DFT results

According to DFT-HSE06, Ag2HfO6S [Fm-3m] has a computed band gap of 3.82 eV. At the DFT-PBEsol level, AlBMn [Cmmm] shows a bulk modulus of 177 GPa. According to r²SCANh, H2O6P2Zr [P-3m1] (+1.6% biaxial strain in the (0001) plane, other dimensions held) has a computed smallest direct gap of 5.664 eV. According to DFT-HSE06, zinc-blende CdSe [F-43m] (+0.75% uniaxial strain along [111]) has a lattice constant a of 6.155 Å, a density of 5.453 g/cm³, a mean distance to the nearest neighbour of 2.664 Å, a shortest distance from Se to its first shell of neighbours of 2.664 Å, a longest distance from Se to its first shell of neighbours of 2.669 Å and a mean transverse strain of -0.214 %. In the lab, unstrained CdSe (cubic, F-43m) shows a = 6.05 Å (300 K). In the lab, unstrained CdSe (zincblende, F-43m) shows a density of 5.74 g/cm³ (300 K).